DFT results

Au$_{2}$Be (I4/mmm) was studied in PBEsol + Boltzmann transport with electron-phonon scattering (remark: the same calculation in r2SCAN missed its lab check on Hall coefficients for a constant mean free path; the functionals disagree on the Hall coefficient's sign), where its ordinary weak-field Hall coefficient at 295 K (negative if electron-like) (field along a) equals 0.221 ×10⁻¹⁰ m³/C, its ordinary weak-field Hall coefficient at 295 K (negative if electron-like) (field along c) equals -0.166 ×10⁻¹⁰ m³/C, its ordinary weak-field Hall coefficient at 295 K (negative if electron-like) (averaged over directions) equals 0.092 ×10⁻¹⁰ m³/C and its phonon-limited Hall mobility at 295 K (from the means over directions) equals 1.4 cm²/(V s).

Within r2SCAN + Boltzmann transport with a constant mean free path, B1 YAs (r2SCAN structure) (remark: this method missed its lab check; the mean Hall coefficient's sign depends on the scattering that is assumed; the bands' parts of the mean Hall coefficient nearly cancel, so unequal scattering could change even its sign) is found to have an ordinary weak-field Hall coefficient at 295 K (negative if electron-like) of -16.8 ×10⁻¹⁰ m³/C.

Within r2SCAN+SOC + Boltzmann transport with a constant relaxation time, YTe$_{3}$ (Cmcm) (r2SCAN structure, axes a < c < b) (remark: the same calculation in r2SCAN missed its lab check on Hall coefficients for a constant mean free path; without dispersion, so weakly bound layers or chains may lie too far apart; so anisotropic that a polycrystal's value can lie far from the mean; numerically unsure, as it hardly conducts in one direction) is found to have an ordinary weak-field Hall coefficient at 295 K (negative if electron-like) (field along a) of -9.07 ×10⁻¹⁰ m³/C, an ordinary weak-field Hall coefficient at 295 K (negative if electron-like) (field along b) of 0.520 ×10⁻¹⁰ m³/C, an ordinary weak-field Hall coefficient at 295 K (negative if electron-like) (field along c) of -14.5 ×10⁻¹⁰ m³/C and an ordinary weak-field Hall coefficient at 295 K (negative if electron-like) (averaged over directions) of -7.70 ×10⁻¹⁰ m³/C.

Within r2SCAN + Boltzmann transport with a constant mean free path, W$_{2}$As$_{3}$ (C2/m) (r2SCAN structure, axes b < c < a) (remark: this method missed its lab check; a component's sign depends on the scattering that is assumed; the bands' parts of the mean Hall coefficient nearly cancel, so unequal scattering could change even its sign) is found to have an ordinary weak-field Hall coefficient at 295 K (negative if electron-like) (averaged over directions) of -1.44 ×10⁻¹⁰ m³/C.

PdBe$_{12}$ (I4/mmm) (r2SCAN structure) was studied in LAK + Boltzmann transport with a constant relaxation time (remark: the same calculation in r2SCAN missed its lab check on Hall coefficients for a constant mean free path; a component's sign depends on the scattering that is assumed), where its ordinary weak-field Hall coefficient at 295 K (negative if electron-like) (field along a) equals 7.19 ×10⁻¹⁰ m³/C, its ordinary weak-field Hall coefficient at 295 K (negative if electron-like) (field along c) equals 2.82 ×10⁻¹⁰ m³/C and its ordinary weak-field Hall coefficient at 295 K (negative if electron-like) (averaged over directions) equals 5.73 ×10⁻¹⁰ m³/C.

Within PBEsol + Boltzmann transport with a constant relaxation time, CaAg2Ge2 (I4/mmm) (r2SCAN structure) (remark: the same calculation in r2SCAN missed its lab check on Hall coefficients for a constant mean free path; the mean Hall coefficient's sign depends on the scattering that is assumed) is found to have an ordinary weak-field Hall coefficient at 295 K (negative if electron-like) (field along a) of -1.00 ×10⁻¹⁰ m³/C, an ordinary weak-field Hall coefficient at 295 K (negative if electron-like) (field along c) of -0.409 ×10⁻¹⁰ m³/C and an ordinary weak-field Hall coefficient at 295 K (negative if electron-like) (averaged over directions) of -0.806 ×10⁻¹⁰ m³/C.

skutterudite-type NiSb$_{3}$ (r2SCAN structure) was studied in LAK + Boltzmann transport with a constant relaxation time (remark: the same calculation in r2SCAN missed its lab check on Hall coefficients for a constant mean free path), where its ordinary weak-field Hall coefficient at 295 K (negative if electron-like) equals -3.80 ×10⁻¹⁰ m³/C.

Within LAK + Boltzmann transport with a constant relaxation time, Chevrel LiMo$_{6}$Se$_{8}$ (r2SCAN structure) (remark: the same calculation in r2SCAN missed its lab check on Hall coefficients for a constant mean free path; the mean Hall coefficient's sign depends on the scattering that is assumed) is found to have an ordinary weak-field Hall coefficient at 295 K (negative if electron-like) (field along a) of -1.69 ×10⁻¹⁰ m³/C, an ordinary weak-field Hall coefficient at 295 K (negative if electron-like) (field along c) of 2.64 ×10⁻¹⁰ m³/C and an ordinary weak-field Hall coefficient at 295 K (negative if electron-like) (averaged over directions) of -0.248 ×10⁻¹⁰ m³/C.

rhombohedral Ni$_{3}$S$_{2}$ (r2SCAN structure) was studied in PBEsol + Boltzmann transport with a constant relaxation time (remark: the same calculation in r2SCAN missed its lab check on Hall coefficients for a constant mean free path), where its ordinary weak-field Hall coefficient at 295 K (negative if electron-like) (field along a) equals -0.787 ×10⁻¹⁰ m³/C, its ordinary weak-field Hall coefficient at 295 K (negative if electron-like) (field along c) equals -1.63 ×10⁻¹⁰ m³/C and its ordinary weak-field Hall coefficient at 295 K (negative if electron-like) (averaged over directions) equals -1.07 ×10⁻¹⁰ m³/C.

Within HSE06 + Boltzmann transport with a constant mean free path, LaTe$_{2}$ (Pma2) (r2SCAN structure, axes b < a < c) (remark: the same calculation in r2SCAN missed its lab check; without dispersion, so weakly bound layers or chains may lie too far apart; its Fermi surface is small, so slight doping could change this greatly; so anisotropic that a polycrystal's value can lie far from the mean) is found to have an ordinary weak-field Hall coefficient at 295 K (negative if electron-like) (field along a) of -2250 ×10⁻¹⁰ m³/C, an ordinary weak-field Hall coefficient at 295 K (negative if electron-like) (field along b) of -1230 ×10⁻¹⁰ m³/C, an ordinary weak-field Hall coefficient at 295 K (negative if electron-like) (field along c) of 814 ×10⁻¹⁰ m³/C and an ordinary weak-field Hall coefficient at 295 K (negative if electron-like) (averaged over directions) of -891 ×10⁻¹⁰ m³/C.

LaNiGa (P2$_{1}$/c) (r2SCAN structure, axes a < b < c) was studied in HSE06 + Boltzmann transport with a constant mean free path (remark: the same calculation in r2SCAN missed its lab check), where its ordinary weak-field Hall coefficient at 295 K (negative if electron-like) (averaged over directions) equals 0.047 ×10⁻¹⁰ m³/C.

Within PBEsol + Boltzmann transport with a constant mean free path, L21 Pd$_{2}$ZrAl (r2SCAN structure) (remark: the same calculation in r2SCAN missed its lab check; the lattice has imaginary phonons at 295 K in one or more functionals) is found to have an ordinary weak-field Hall coefficient at 295 K (negative if electron-like) of 0.101 ×10⁻¹⁰ m³/C.

Within LAK + Boltzmann transport with a constant mean free path, YPd5Al2 (I4/mmm) (r2SCAN structure) (remark: the same calculation in r2SCAN missed its lab check; the mean Hall coefficient's sign depends on the scattering that is assumed; so anisotropic that a polycrystal's value can lie far from the mean) is found to have an ordinary weak-field Hall coefficient at 295 K (negative if electron-like) (field along a) of 0.104 ×10⁻¹⁰ m³/C, an ordinary weak-field Hall coefficient at 295 K (negative if electron-like) (field along c) of 2.21 ×10⁻¹⁰ m³/C and an ordinary weak-field Hall coefficient at 295 K (negative if electron-like) (averaged over directions) of 0.805 ×10⁻¹⁰ m³/C.

Within PBEsol + Boltzmann transport with a constant mean free path, Hf$_{5}$GaSn$_{3}$ (P6$_{3}$/mcm) (r2SCAN structure) (remark: the same calculation in r2SCAN missed its lab check; so anisotropic that a polycrystal's value can lie far from the mean) is found to have an ordinary weak-field Hall coefficient at 295 K (negative if electron-like) (field along a) of -0.284 ×10⁻¹⁰ m³/C, an ordinary weak-field Hall coefficient at 295 K (negative if electron-like) (field along c) of -2.85 ×10⁻¹⁰ m³/C and an ordinary weak-field Hall coefficient at 295 K (negative if electron-like) (averaged over directions) of -1.14 ×10⁻¹⁰ m³/C.

BaPdSi (P2$_{1}$3) (r2SCAN structure) was studied in LAK + Boltzmann transport with a constant relaxation time (remark: the same calculation in r2SCAN missed its lab check on Hall coefficients for a constant mean free path), where its ordinary weak-field Hall coefficient at 295 K (negative if electron-like) equals 12.7 ×10⁻¹⁰ m³/C.

Within r2SCAN + Boltzmann transport with a constant mean free path, Cu$_{2}$Cd Laves phase (P6$_{3}$/mmc) (r2SCAN structure) (remark: this method missed its lab check; the bands' parts of the mean Hall coefficient nearly cancel, so unequal scattering could change even its sign) is found to have an ordinary weak-field Hall coefficient at 295 K (negative if electron-like) (field along a) of -0.590 ×10⁻¹⁰ m³/C, an ordinary weak-field Hall coefficient at 295 K (negative if electron-like) (field along c) of -0.767 ×10⁻¹⁰ m³/C and an ordinary weak-field Hall coefficient at 295 K (negative if electron-like) (averaged over directions) of -0.649 ×10⁻¹⁰ m³/C.

Within r2SCAN+SOC + Boltzmann transport with a constant mean free path, Mo$_{2}$SbS$_{2}$ (P2$_{1}$/m) (r2SCAN structure, axes b < a < c) (remark: the same calculation in r2SCAN missed its lab check; so anisotropic that a polycrystal's value can lie far from the mean) is found to have an ordinary weak-field Hall coefficient at 295 K (negative if electron-like) (averaged over directions) of 4.27 ×10⁻¹⁰ m³/C.

CrB-type CaSi (r2SCAN structure, axes c < a < b) was studied in LAK + Boltzmann transport with a constant relaxation time (remark: the same calculation in r2SCAN missed its lab check on Hall coefficients for a constant mean free path; the mean Hall coefficient's sign depends on the scattering that is assumed; so anisotropic that a polycrystal's value can lie far from the mean), where its ordinary weak-field Hall coefficient at 295 K (negative if electron-like) (field along a) equals -6.99 ×10⁻¹⁰ m³/C, its ordinary weak-field Hall coefficient at 295 K (negative if electron-like) (field along b) equals 22.3 ×10⁻¹⁰ m³/C, its ordinary weak-field Hall coefficient at 295 K (negative if electron-like) (field along c) equals 9.40 ×10⁻¹⁰ m³/C and its ordinary weak-field Hall coefficient at 295 K (negative if electron-like) (averaged over directions) equals 8.22 ×10⁻¹⁰ m³/C.

Within r2SCAN + Boltzmann transport with a constant mean free path, LaRu2Si2 (I4/mmm) (r2SCAN structure) (remark: this method missed its lab check; so anisotropic that a polycrystal's value can lie far from the mean) is found to have an ordinary weak-field Hall coefficient at 295 K (negative if electron-like) (field along a) of 2.53 ×10⁻¹⁰ m³/C, an ordinary weak-field Hall coefficient at 295 K (negative if electron-like) (field along c) of 3.29 ×10⁻¹⁰ m³/C and an ordinary weak-field Hall coefficient at 295 K (negative if electron-like) (averaged over directions) of 2.79 ×10⁻¹⁰ m³/C.

Within r2SCAN+SOC + Boltzmann transport with a constant relaxation time, LaOs4As12 (Im-3) (r2SCAN structure) (remark: the same calculation in r2SCAN missed its lab check on Hall coefficients for a constant mean free path) is found to have an ordinary weak-field Hall coefficient at 295 K (negative if electron-like) of 23.9 ×10⁻¹⁰ m³/C.

Within HSE06 + Boltzmann transport with a constant relaxation time, CaZnSn (P6$_{3}$mc) (r2SCAN structure) (remark: the same calculation in r2SCAN missed its lab check on Hall coefficients for a constant mean free path; the mean Hall coefficient's sign depends on the scattering that is assumed) is found to have an ordinary weak-field Hall coefficient at 295 K (negative if electron-like) (field along a) of 79.3 ×10⁻¹⁰ m³/C, an ordinary weak-field Hall coefficient at 295 K (negative if electron-like) (field along c) of 42.8 ×10⁻¹⁰ m³/C and an ordinary weak-field Hall coefficient at 295 K (negative if electron-like) (averaged over directions) of 67.1 ×10⁻¹⁰ m³/C.

Ta$_{5}$Ni$_{4}$P$_{4}$ (I4/m) (r2SCAN structure) was studied in r2SCAN+SOC + Boltzmann transport with a constant mean free path (remark: the same calculation in r2SCAN missed its lab check), where its ordinary weak-field Hall coefficient at 295 K (negative if electron-like) (field along a) equals 3.13 ×10⁻¹⁰ m³/C, its ordinary weak-field Hall coefficient at 295 K (negative if electron-like) (field along c) equals 0.307 ×10⁻¹⁰ m³/C and its ordinary weak-field Hall coefficient at 295 K (negative if electron-like) (averaged over directions) equals 2.19 ×10⁻¹⁰ m³/C.

SrCa$_{2}$In$_{2}$Ge (Cmcm) (r2SCAN structure, axes a < b < c) was studied in LAK + Boltzmann transport with a constant mean free path (remark: the same calculation in r2SCAN missed its lab check; so anisotropic that a polycrystal's value can lie far from the mean), where its ordinary weak-field Hall coefficient at 295 K (negative if electron-like) (field along a) equals 54.8 ×10⁻¹⁰ m³/C, its ordinary weak-field Hall coefficient at 295 K (negative if electron-like) (field along b) equals -3.31 ×10⁻¹⁰ m³/C, its ordinary weak-field Hall coefficient at 295 K (negative if electron-like) (field along c) equals -6.86 ×10⁻¹⁰ m³/C and its ordinary weak-field Hall coefficient at 295 K (negative if electron-like) (averaged over directions) equals 14.9 ×10⁻¹⁰ m³/C.

Within r2SCAN + Boltzmann transport with a constant mean free path, ScRh$_{3}$Si$_{7}$ (R$\bar{3}$c) (r2SCAN structure) (remark: this method missed its lab check; the mean Hall coefficient's sign depends on the scattering that is assumed; so anisotropic that a polycrystal's value can lie far from the mean) is found to have an ordinary weak-field Hall coefficient at 295 K (negative if electron-like) (field along a) of -18.3 ×10⁻¹⁰ m³/C, an ordinary weak-field Hall coefficient at 295 K (negative if electron-like) (field along c) of -21.8 ×10⁻¹⁰ m³/C and an ordinary weak-field Hall coefficient at 295 K (negative if electron-like) (averaged over directions) of -19.5 ×10⁻¹⁰ m³/C.